First-principles data

compound & space group & system & functional & theoretical energy gap [eV] \\
\hline
ScMoO$_{4}$F(001) surface & C2/m & 14.8 Å film & HSE06 & 5.39 \\